DFT results

At the DFT (PBEsol) level, MnCs₄As₂Cl₁₂ [R3̄m] (-0.75% uniaxial strain along [1-100]) shows a total magnetic moment per atom of 0.26 μB/atom. At the LDA (VWN) level, FeCo2Pt [Pmm2] (+0.8% uniaxial strain along [010]) shows a total magnetic moment per atom of 1.54 μB/atom. According to DFT (PBE), Hf4ZrFeAs9 [P4/n] has a total magnetic moment per atom of 0.10 μB/atom. According to DFT (PBEsol), VNiSi [F-43m] (+4.5% biaxial strain in the (111) plane) has a total magnetic moment per atom of 0.31 μB/atom. According to DFT (PBE), Fe2CoMn [P4/mmm] has a total magnetic moment per atom of 0.00 μB/atom. According to DFT (PBE), VWO5 [Pmm2] (+4.5% biaxial strain in the (001) plane, other dimensions held) has a total magnetic moment per atom of 0.10 μB/atom. According to DFT (PBE), ordered Ta₀.₇₅Nb₀.₂₅Co₂ [R3m] (+1.5% biaxial strain in the (0001) plane) has a total magnetic moment per atom of 0.22 μB/atom. According to DFT (PBE), Ni₃Co₃Cu₂ [P4mm] has a total magnetic moment per atom of 0.85 μB/atom. At the DFT (PBEsol) level, FeNiBi2 [Cmmm] (+2.4% uniaxial strain along [100], other dimensions held) shows a total magnetic moment per atom of 0.63 μB/atom. At the r2SCAN meta-GGA level, CuCo [P6̄m2] shows a total magnetic moment per atom of 0.91 μB/atom. At the LDA (VWN) level, Al₃FeLa₂ [R3̄m] shows a total magnetic moment per atom of 0.35 μB/atom. According to r2SCAN meta-GGA, MoCo2Al [Fm-3m] (-1.5% uniaxial strain along [001]) has a total magnetic moment per atom of 0.74 μB/atom.